Computed values

We ran PBEsol on BaMg2N2 [No. 164] (pressure: 9 GPa) and found that its lowest optical phonon at the zone centre (negative if imaginary) is 84.36 cm⁻¹, its mean lattice thermal conductivity at 300 K is 8.913 W/(m K), its lattice thermal conductivity across the c axis at 300 K is 10.60 W/(m K), its lattice thermal conductivity along the c axis at 300 K is 5.531 W/(m K) and its mean lattice thermal conductivity at 300 K with a single isotope of each element is 9.082 W/(m K). We ran r²SCAN on AgGaCl3Br [P1] and found that its lowest optical phonon at the zone centre (negative if imaginary) is 26.68 cm⁻¹, its mean electronic relative permittivity is 2.894 and its long-wavelength refractive index (mean over directions) is 1.701.